Computed values

When a surface Si atom (bonded to 4 Ni and Si, and to F of the adsorbate; 0.1 Å above the adsorbate-free surface's top heavy atom; one of 2 alike) beside reacted TaF5 (split into F4Ta (on Si) and F (on Si)) on bare NiSi (010) substrate (Pnma axes, b < a, c) (coverage 0.89 per nm²) is calculated with r2SCAN+rVV10 (remark: the thin slab distorts; the surface is metastable, as it has a lower form; other products may be lower), the length of the shortest silicon–nickel bond is 2.26 angstrom, the maximum bond distance r_max(Si–Ni) is 2.43 angstrom, the bonded Si–Si distance is 2.48 angstrom and the surface–adsorbate Si–F bond length is 1.62 angstrom.